[r2SCAN] ordered Cd0.5Zn0.5O (space group Pna21, orthorhombic), (110) facet, O termination above Zn, from the bulk band edges: electron affinity = 5.5 eV
[HSE06] AlCuSe4Zn2 (space group I-42m, tetragonal), vacancy on the zinc sublattice (remark: further charges may be stable): transition level above valence band (-1/-2) = 0.73 eV, transition level below conduction band (-1/-2) = 1.50 eV
[HSE06] C18H28Cl4N4O10S2Zn (space group P-1, triclinic), (010) facet, 2 H (out of 3 H) termination above H (out of 3 H) and H, from the bulk band edges: ionization energy = 6.5 eV
[r2SCAN with HSE06 band edges] OZn (space group P63mc, hexagonal), promethium-for-zinc substitution, site 2b at 1/3 2/3 0.17, in the growth that favours it most: formation energy with Fermi level at valence band top (charge +1) = -1.24 eV, formation energy with Fermi level at valence band top (charge 0) = 1.16 eV